formula  symmetry  functional  remark  result
Re2Lu  #194  r2SCAN meta-GGA  -  magnetic moment 0.0 μ_B/atom
Ir4TmB4  #137  DFT (PBE)  4f moments left out  magnetic moment 0.0 μ_B/atom
GaTaO4 (gallium orthotantalate)  #109  HSEsol  -  volume per atom 11 Å³ per atom
Nb2BaKO6  #225  r2SCAN meta-GGA  -  theoretical E_gap 0.0 eV